At the HSE06 level, CuAgIn2S3Te in Cm shows an In-site bond length averaged over the 3 nearest neighbours of 2.503 Å.